DFT results

compound, symmetry, system, theory, remark, result
La₃Si₂, No. 127, external pressure of 4 GPa, RPBE, -, density of states within about 0.2 eV of the Fermi level 1.114 states/eV per atom
Co₂AlNi, No. 47, -, DFT (PBEsol), -, density of states within about 0.2 eV of the Fermi level 1.296 states/eV per atom; mean Fermi velocity 1.979 10⁵ m/s; spin polarisation near the Fermi level -70.58 %; largest spin moment on one atom 1.133 μB
TiTa₂Si₆, No. 21, -, DFT-LDA, -, density of states within about 0.2 eV of the Fermi level 0.229 states/eV per atom
Mo₄O₅, No. 87, at the lattice parameters of Ti₄O₅, r2SCAN+rVV10, -, density of states within about 0.2 eV of the Fermi level 0.478 states/eV per atom
Pd₂GeBi, No. 8, -, RPBE, -, density of states within about 0.2 eV of the Fermi level 0.354 states/eV per atom
θ-tantalum(III) nitride, No. 187, -2% (0001) biaxial strain, DFT (PBEsol), -, "density of states within about 0.2 eV of the Fermi level 0.033 states/eV per atom; energy relative to the unstrained cell 24.26 meV/atom; mean in-plane stress, positive in tension -18.15 GPa"
HfTa₂W₂C₅, No. 44, +1.2% axial strain in the [010] direction, DFT (PBEsol), -, "density of states within about 0.2 eV of the Fermi level 0.400 states/eV per atom; energy relative to the unstrained cell 3.005 meV/atom; uniaxial stress, positive in tension 7.383 GPa"
PtSn₂, No. 139, -, rSCAN, -, density of states within about 0.2 eV of the Fermi level 0.495 states/eV per atom; mean Fermi velocity 9.027 10⁵ m/s
In₂Al₃NSb₄, No. 160, -, r2SCAN meta-GGA, -, density of states within about 0.2 eV of the Fermi level 0.116 states/eV per atom
Ti₂Au, No. 139, external pressure of 1.5 GPa, DFT (PBEsol), doubtful, density of states within about 0.2 eV of the Fermi level 0.484 states/eV per atom
RhCoAl₂, No. 123, -0.75% axial strain in the [100] direction, DFT (PBE), -, "density of states within about 0.2 eV of the Fermi level 0.377 states/eV per atom; mean Fermi velocity 3.719 10⁵ m/s; energy relative to the unstrained cell 0.648 meV/atom; uniaxial stress, positive in tension -2.035 GPa"
W₃Ag, No. 10, -, WC, -, density of states within about 0.2 eV of the Fermi level 0.663 states/eV per atom; mean Fermi velocity 3.730 10⁵ m/s